IrCs<sub>2</sub>Cl<sub>2</sub>F<sub>4</sub> in #139; r2SCAN+rVV10; other spins edge below the valence band top 0.21 eV; other spins edge above the conduction band bottom 1.77 eV